Computed values

formula & case & method & remark & ΔG_rxn at 25 °C [kJ/mol] \\
\hline
conversion of S(O)2(OH)(OOH) and Si2H6 to H2SO4 and SiH3(OSiH3) in an aqueous medium & undissociated solutes at 1 mol L⁻¹ in pure water, no explicit solvent molecules & DLPNO-CCSD(T)/CBS//B3LYP-D4 plus ωB97M-V/SMD solvation & checked against only a few measurements & -531.9 \\
conversion of HF and SiF2(NHSiH3)2 to SiF3(NHSiH3) and SiH3(NH2) in an aqueous medium & undissociated solutes at 1 mol L⁻¹ in pure water, no explicit solvent molecules & LC-ωPBE-D3(BJ)/SMD//B3LYP-D4 & checked against only a few measurements; the continuum hydrates HF too weakly & -46.9 \\